First-principles data

With r²SCAN, we obtain for the (110) Heusler Ni2MnSn surface (8.4 Å thick film) (remark: doubtful: it includes the strain energy of another functional's geometry) a surface energy of 1.29 J/m².

Calculations on a free-standing 2D crystal of BiSb3Se2Te4 (space group Cm) (1L) with LDA yield a mean electron effective mass of 0.10 electron masses.

With PBE+D3(BJ), we obtain for WPBr (space group R3m) an elastic constant C44 of 37.35 GPa and a Poisson's ratio (Hill average) of 0.204.

Calculations on the (100) Zr4PtZn surface (space group C2/m) (21.7 Å thick film) with LDA yield a work function of 3.43 eV.

With PBE, we obtain for Va_Al× (site 3 of 3) in CrAl3O6 (space group R3) (supercell of 40 atoms) a mean outward shift of the defect site's first shell of neighbours of 0.177 Å and a largest shift of a host atom of 0.202 Å.

With HSE06@PBE, we obtain for the (100) wurtzite-derived ZnSiN2 surface (13.1 Å thick film) an electron affinity of 3.02 eV.

With PBE0@PBE, we obtain for the (110) surface of AlN (space group Fm-3m) (17.2 Å film) a calculated band gap of 3.19 eV. In the lab, bulk AlN (hexagonal, P63mc) shows a band gap of 6.28 eV (0 K).

Calculations on the (311) Li2O surface (space group Fm-3m) (12.6 Å thick film) with PBE yield a mean distance to the nearest neighbour of 1.891 Å, a distance between the film's outermost nuclei of 11.60 Å and a shortest distance between two atoms of 1.724 Å.

With r²SCAN, we obtain for a (100) surface slab of CoNiCu (t_film ≈ 12 Å, surface ∥ parent {0001}_hex, Rh replacing the outermost Co) a density of states within about 0.2 eV of the Fermi level of 0.830 states/eV per atom, a spin polarisation near the Fermi level of -53.61 % and a largest spin moment on one atom of 1.925 μB.

With PBEsol, we obtain for the (110) TaW surface (space group Cmme) (7.9 Å thick film) a density of states within about 0.2 eV of the Fermi level of 0.954 states/eV per atom.

With MACE-MPA-0+D3(BJ) (machine-learned potential), we obtain for Br_Te (site 1 of 4) in BiSbSeTe2 (space group Cm) (on 1 of 12 sublattice sites) a substitution energy of -0.70 eV.

With PBEsol, we obtain for LiRhAl2 (space group Fm-3m) a formation energy of -0.71 eV per atom.

With HSE06@PBE, we obtain for the (0001) surface of alpha-quartz SiO2 (space group P3221) (12.7 Å film) an electron affinity of 4.04 eV. As measured, SiO2 (phase not stated) has an electron affinity of 0.9 eV.

With r²SCAN, we obtain for the (11-20) GaSbP6 surface (space group R3m) (18.2 Å thick film) a work function of 4.96 eV.

Calculations on the (11-20) AlInO3 surface (space group R3c) (7.7 Å thick film) with LDA yield an electron affinity of 5.25 eV.

Calculations on YAlIn2N4 (space group R-3m) with PBEsol yield a volume of 12.0 Å³ per atom.

With PW91, we obtain for the (11-20) WC-type MoN surface (5.7 Å thick film) (remark: doubtful: it includes the strain energy of another functional's geometry) a surface energy of 1.84 J/m².

Calculations on Va_Ta× in Ta2TiC3 (space group I4/mmm) (supercell of 30 atoms) with PBEsol yield a mean outward shift of the defect site's first shell of neighbours of 0.045 Å and a largest shift of a host atom of 0.105 Å.

Calculations on Hf_Si× (site 1 of 2) in HfSi3O8 (space group C2/m) (supercell of 24 atoms) with PBE yield a calculated widest gap near the Fermi level of 4.247 eV and a calculated gap between filled and empty levels of 4.247 eV.

Calculations on Ga2AlInO6 (space group R3) with r²SCAN (remark: doubtful) yield a hole mass (harmonic mean over directions) of 1.484 m_e.

With LAK, we obtain for YSc6N7 (space group C2/m) (remark: doubtful: it includes the strain energy of another functional's geometry) a formation energy of -2.04 eV per atom.

Calculations on a sheet of Janus SnSSe (space group P3m1) (2 layers) with r²SCAN (remark: doubtful) yield an electron affinity of 5.07 eV.

Calculations on the (0001) Co3Si surface (space group P63/mmc) (7.9 Å thick film) with PBEsol yield a surface energy of 2.21 J/m².

Calculations on BaCoFeAs2 (space group I-4m2) with PBEsol yield a lattice constant a of 3.860 Å, a lattice constant c of 12.71 Å, a density of 7.049 g/cm³, a mean distance to the nearest neighbour of 2.504 Å and a shortest distance between two atoms of 2.294 Å.